Simulation summary

Formula; Symmetry; Case; Functional; Separation of the platinum–aluminum neighbours most extended by the load at 15% applied tensile strain [Å]
PtAl2; Fm-3m; fluorite-type structure, in uniaxial strain normal to (110), lateral lattice held; r²SCAN; 2.783